OFR2 predicts that ordered Hg0.5Zn0.5S0.25Te0.75 (Pm, monoclinic) (remark: doubtful: it includes the strain energy of another functional's geometry) has a ΔEf of -0.3 eV per atom.